compound; space group; method; remark; ΔEf [eV/atom]
Cd3SnSe2Te2; Fmm2; r²SCAN; -; -0.46
monoclinic Ca₄Mg₂Te₅S; C2/m, no. 12; r2SCAN+D3(BJ)-ATM; doubtful: it includes the strain energy of another functional's geometry; -1.68